Simulation summary

Y<sub>2</sub>C electride, +1.6% biaxial strain in (0001), no Poisson relaxation; DFT-PBEsol (remark: without LO-TO splitting); highest optical phonon frequency at Γ 375 cm^-1
NbCrCo (space group Imma); DFT-r2SCAN; calculated E<sub>gap</sub> 0.0 eV
EuIr2Ge2 (space group I4/mmm), on the lattice of CaIr2Ge2; DFT-PBEsol; mean NN distance 2.596 Å; mean distance between the europium site and the 16 closest atoms 3.248 Å
Li<sub>5</sub>Pt (space group P4/mmm); PET-OMAD-S (machine-learned potential); V/N 16 Å³ per atom
Ba4CuZn (space group P4/mmm); DFT-r2SCAN; room-temperature resistivity 73 μΩ·cm
TaW<sub>4</sub> (space group R-3m), under biaxial strain of -1% in the (11-20) plane; EAM (force field); strain energy per atom 5.251 meV per atom; mean in-plane stress (negative in compression) -5.292 GPa
SrZrCo<sub>2</sub> (space group P4/mmm); MACE-MPA-0 (machine-learned potential); V/N 20 Å³ per atom
Au4Ag3 (space group I4/mmm); EAM (force field); V/N 17 Å³ per atom